Calculated properties

r2SCAN meta-GGA predicts that NaLiCu2O2 (space group Immm) has a V/N of 13.3 Å³/atom. rVV10 predicts that InBN2 (space group C2/m) has a V/N of 11.7 Å³/atom. PET-OMAD-S (machine-learned potential) predicts that BaSrHfSnO6 (space group Pmmm) (+0.8% uniaxial strain along [010]) has a V/N of 13.9 Å³/atom. GFN1-xTB (tight binding) gives Si2GeSn (space group P-4m2) (-2% biaxial strain in the (001) plane) a V/N of 24.5 Å³/atom. PBE+U predicts that EuNi2Ge3 (space group I4/mmm) has a V/N of 17.7 Å³/atom. PET-OMat-S (machine-learned potential) predicts that Al5As4Sb (space group R3m) has a V/N of 24.8 Å³/atom. PET-OMAD-S (machine-learned potential) predicts that PdNiGeSi (space group Pmn2_1) has a V/N of 13.9 Å³/atom. MEAM (force field) predicts that MnFeCo2 (space group P2/m) (-1.2% biaxial strain in the (010) plane) has a V/N of 11.2 Å³/atom. DFT (PBE) gives GeSiCSn (space group P3m1) (at 8 GPa) a V/N of 17.6 Å³/atom. DFT (PBEsol) predicts that Hf2WMoN4 (space group C2/m) (at 4.5 GPa) has a V/N of 10.5 Å³/atom. DFT (PBEsol) predicts that TiSiN2O (space group Cc) (+1.2% biaxial strain in the (001) plane) has a V/N of 14.3 Å³/atom. DFT (PBE) predicts that In5PAs4 (space group I-4) (-2% uniaxial strain along [100]) has a V/N of 29.0 Å³/atom.